Simulation summary

DFT-HSE06 gives an Ir_Hf center in monoclinic HfO2 [P21/c] (charge -2, spin 1/2, about C1 symmetry, nucleus: O with 1 Ir at 1.99 Å and 3 Hf at 2.11 to 2.25 Å, 1.99 Å from the atom with the most spin) (remark: this charge is never the stable one) a p contribution to the site's PAW-sphere spin magnetisation of 0.033 electrons.